Simulation summary

- V7Fe6 in R-3m: DFT-PBEsol volume 11.7 Å³ per atom
- Ru4Si3Ge3 in C222: DFT-PBEsol volume 14.4 Å³ per atom
- Zn2Sn2PBi2Sb in P1: PET-OMAD-S (machine-learned potential) volume 29.7 Å³ per atom
- Ta3VN4 in P-6m2: DFT-r2SCAN volume 10.3 Å³ per atom
- Fe4NiAl3 in Cmmm: EAM (force field) volume 13.0 Å³ per atom
- SrMgSi4 in P6/mmm: DFT-r2SCAN volume 19.5 Å³ per atom
- Li4MgZnCd2As4 in I-42m: PET-MAD-S 1.6 (machine-learned potential) volume 19.4 Å³ per atom
- NaGeP in P6_3mc: PET-OMAD-S (machine-learned potential) volume 21.3 Å³ per atom
- IrRhZnIn in P-43m: DFT-HSE06 volume 15.0 Å³ per atom
- Hf2TiMoC2N2 in C2: DFT-r2SCAN volume 11.1 Å³ per atom
- CoPtCu4 in P-3m1: DFT-r2SCAN volume 12.3 Å³ per atom
- GaFe3N4 in P-43m: DFT-PBEsol volume 9.8 Å³ per atom
- Ti8Ta in I4/mmm: DFT-r2SCAN volume 17.4 Å³ per atom
- Zr2InN in Cmcm: PET-OMAD-S (machine-learned potential) volume 16.8 Å³ per atom
- Th2Ge in I4/mcm: SevenNet-0 (machine-learned potential) volume 28.0 Å³ per atom
- InGa4AlN3As3 in P3: DFT-r2SCAN volume 17.2 Å³ per atom
- CdZn4S4Se in I-4m2: Stillinger-Weber (force field) volume 21.4 Å³ per atom
- LiY in Cmmm: DFT-r2SCAN volume 26.2 Å³ per atom
- ZnMoF6 in R-3: DFT-r2SCAN volume 13.1 Å³ per atom
- Cu4CdSn3Bi4 in P-43m: DFT-PBEsol volume 23.3 Å³ per atom
- NbPt2Al5 in Fmmm: DFT-PBEsol volume 15.2 Å³ per atom
- Fe5Ir in P4/mmm: DFT-r2SCAN volume 12.4 Å³ per atom
- Nb2AuC in Cmcm: DFT-HSE06 volume 14.8 Å³ per atom
- Mg2CdZn3S6 in P31m: MACE-MPA-0 (machine-learned potential) volume 22.2 Å³ per atom